O8P2Pd3 (P-1) by PBEsol => bulk modulus B 53 GPa
Al3Co2Pt (P4/mmm) by rev-vdW-DF2 => bulk modulus B 188 GPa